Zn2LuSbO6 (R3) by DFT-r2SCAN -> hole mass (harmonic mean over directions) 2.596 m_e
C8H7BrO2Ru (P-1) by DFT (LDA) (remark: doubtful) -> hole mass (harmonic mean over directions) 7.455 m_e